CaBi2RuO6 (R3), neutral Bi vacancy (site 1 of 2), 30-atom cell, from the pure elements by DFT-PBEsol → formation enthalpy 1.81 eV